Computed values

Crystal  Space group  System  Theory  Remark  Surface energy γ [J/m2]
ScNiGa2  Cmcm  (010)-oriented surface, 18.9 Å thick film  PET-OMat-S (machine-learned potential)  -  1.13
Hf2TaC2N  P3m1  (11-20)-oriented surface, 6.4 Å thick film  MACE-MPA-0 (machine-learned potential)  -  2.77
PdNi2Ge2  Pm  (010)-oriented surface, 12.9 Å thick film  PET-OMat-S (machine-learned potential)  -  1.27
Sr2CN2F2  P-3m1  (11-20)-oriented surface, 4.0 Å thick film  GAM  doubtful: it includes the strain energy of another functional's geometry  0.50
Ni5Al  P-62m  (10-10)-oriented surface, 7.4 Å thick film  r2SCAN+rVV10  doubtful: it includes the strain energy of another functional's geometry  2.86
CaYIr2Ga  Imm2  (100)-oriented surface, 10.1 Å thick film  r2SCAN  -  1.35
WRh2Cu  I4/mmm  (100)-oriented surface, 5.8 Å thick film  PET-OMAD-S (machine-learned potential)  -  2.71
Rb2CrCl4  I4/mmm  (100)-oriented surface, 9.9 Å thick film  HSE12s  doubtful: it includes the strain energy of another functional's geometry  0.14
FrInO2  I-42d  (110)-oriented surface, 15.7 Å thick film  r2SCAN  -  0.76
CrRu2  C2/m  (001)-oriented surface, 18.1 Å thick film  LDA  doubtful: it includes the strain energy of another functional's geometry  3.77
ThCuAsO  P4/nmm  (100)-oriented surface, 3.9 Å thick film  MACE-MPA-0 (machine-learned potential)  -  0.90
ScPt2Zn2Ga2  R-3m  (0001)-oriented surface, 13.8 Å thick film  LDA (VWN)  doubtful: it includes the strain energy of another functional's geometry  1.43
BaCoAuP  P4/nmm  (100)-oriented surface, 3.8 Å thick film  PBEsol  -  1.01
TiRh8  I4/mmm  (110)-oriented surface, 11.4 Å thick film  HSE06  doubtful: it includes the strain energy of another functional's geometry  2.36
Co7Ge3  C2/m  (110)-oriented surface, 14.3 Å thick film  HSE06  doubtful: it includes the strain energy of another functional's geometry  0.90
SrAuCuSi2  I-4m2  (100)-oriented surface, 6.4 Å thick film  WC  doubtful: it includes the strain energy of another functional's geometry  1.27
cubic TiAl3  -  (111)-oriented surface, 6.8 Å thick film  LDA  doubtful: it includes the strain energy of another functional's geometry  1.29
Zr3NbPd2  P4/mmm  (110)-oriented surface, 9.5 Å thick film  PBEsol  -  1.80
Rb3TaSe2Po2  Fmm2  (110)-oriented surface, 12.7 Å thick film  SCAN+rVV10  doubtful: it includes the strain energy of another functional's geometry  0.23
Mg3Rh2NiIn3  P-62m  (10-10)-oriented surface, 19.6 Å thick film  SevenNet-l3i5 (machine-learned potential)  -  0.81
TiNb4  C2/m  (100)-oriented surface, 6.7 Å thick film  r2SCAN  -  2.51
LaY2ScO6  Cm  (010) surface, 3.7 Å film  vdW-DF-C09  doubtful: it includes the strain energy of another functional's geometry  1.24
Nb2V2C3  C2/m  (001)-oriented surface, 10.0 Å thick film  PBEsol  -  2.53
Ag5Cu4  Fmm2  (010)-oriented surface, 5.9 Å thick film  SCAN+rVV10  doubtful: it includes the strain energy of another functional's geometry  1.32